Calculated properties

| crystal | space group | functional | D(E) averaged from about 0.2 eV below to about 0.2 eV above EF [states/eV per atom] | DOS spin polarization near EF [%] | largest on-site spin moment [Bohr magnetons] | magneto-crystalline anisotropy energy per atom (positive values indicate an easy axis) [meV/atom] | K_MCA (> 0 for an easy axis) [MJ/m³] | orbital part of the moment on the most strongly magnetic element [Bohr magnetons] |
|---|---|---|---|---|---|---|---|---|
| TiVS₄ | P3̄m1, No. 164 | rVV10 | 0.329 | 36.77 | 1.004 | -0.006 | -0.054 | -0.011 |